DFT results

F segregated to the coincidence interface between Mo(001) and TiN(001), solute in place of Mo, 0.9 Å away from the interface plane, areal density one solute per 0.79 nm², 8:9 cell matching, rotation angle 45°, TiN in-plane strains of -0.7% and -0.7% / r2SCAN meta-GGA (remark: not checked against measurements; an idealized interface, with no sites tried inside the TiN; the solute relaxes over 1 Å off that site) / energy of the segregated solute minus that of the solute on a substitutional site in bulk Mo -3.94 eV
β-trisilicon tetranitride (space group No. 176), Si vacancy, q = -4, w/o free-carrier scattering, directional avg. / PBEsol (partly with r2SCAN force constants) + T-matrix and Boltzmann transport (remark: the same calculation in r2SCAN missed its lab check on dopants that give free carriers; the defect's scattering is probably a little low; this method makes the pure crystal's conductivity far too high; a defect's relative effect may be much too large; a lower structure may have been missed; this charge state may not be the stable one) / concentration of defects at which the phonon thermal conductivity at 300 K falls by 10% 4e+18 cm^-3 / concentration of defects at which the phonon thermal conductivity at 300 K falls by 50% 5.6e+19 cm^-3
interstitial F at the Σ3 (111)[11̄0] symmetric tilt grain boundary in CsCl-type RuAl, 3.24 at/nm² of solute / r2SCAN + Landauer transport (remark: this method missed its lab check on pure metals' clean boundaries; may not be converged) / increase in resistance-area product over the clean boundary -0.18 fΩ m² / specific resistance (resistance × area) 1.33 fΩ m² / average electron reflection coefficient 64.8 % / Landauer conductance per unit area 0.4886 ×10¹⁵ S/m²
amorphous In-Ga oxide (In:Ga = 1:5), Ga atom (bonded to 4 O; 3.99 Å from the defect) at an O vacancy holding one H (charge +1; as H on metal; the missing O was bonded to 1 In and 2 Ga; nearest metals Ga at 1.8 Å, In at 2.2 Å, Ga at 2.3 Å, Ga at 3.4 Å and Ga at 3.7 Å) / HSE06 on r2SCAN geometries (remark: such values missed their lab check; a learned potential made the glass) / quadrupole interaction constant C_Q of the ⁷¹Ga nucleus 22.8 MHz